Computed values

Task: estimate the DFT-PBEsol result for HfZrTi2Ge4Si4 (space group C222) (uniaxial ε_[010] = +1.5%, ε⊥ = 0).
Answer: calculated band gap 0.00 eV